| Compound | Symmetry | Case | Theory | Calculated band gap [eV] |
|---|---|---|---|---|
| C₆H₈N₂O₂ | P2₁/c | - | DD-RSH-CAM | 4.77 |
| BaCuTe₂ | P4/nmm | (001) plane strained biaxially by +0.5% | HSE06 | 0.00 |
| Br₃RbV | P6₃/mmc | uniaxial strain ∥ [11̄00]: +1.5%, transverse dimensions constant | LDA | 0.24 |
| Te₈TiWZr₂ | C2/m | (100) plane strained biaxially by -4.5% | HSE06 | 0.00 |